| Formula | Symmetry | Theory | Debye temperature derived from elastic moduli [K] |
|---|---|---|---|
| FeOsAl4 | Pmc21 | PET-OMat-S (machine-learned potential) | 447.4 |
| Ag3Pd5 | Cmmm, no. 65 | HSE06 | 264.7 |
| F7HO2V4 | P1, no. 1 | r2SCAN | 497.3 |
| S3TiV | P21/m, no. 11 | PBEsol | 507.4 |
| Cu2SiSeTe2 | Cmc21 | PBEsol | 251.4 |
| AgInMgSe3 | Cm, no. 8 | PBEsol | 185.6 |
| Al4GaLa3O12 | Cm, no. 8 | PBEsol | 464.6 |
| Al3Fe6GaRe6 | Fmm2, no. 42 | PET-OMat-S (machine-learned potential) | 336.6 |
| As4Ga2In3Sb | Cm, no. 8 | PET-OMat-S (machine-learned potential) | 248.7 |
| Ga7In | I4/mmm, no. 139 | PBEsol | 161.0 |
| Ag4Au2Cu | Immm, no. 71 | PET-OMat-S (machine-learned potential) | 166.4 |
| Cu2Pd6V | C2/m, no. 12 | SevenNet-l3i5 (machine-learned potential) | 285.2 |
| double perovskite Ca2CoO6Te | - | PBEsol | 476.6 |
| C3NNb4Ru4 | I4mm, no. 107 | r2SCAN | 617.0 |
| RuSnTiV | F-43m, no. 216 | PBEsol | 422.2 |
| AlGaIn2S2SeTe | Pm, no. 6 | PET-OMAD-S+D3(BJ) (machine-learned potential) | 225.1 |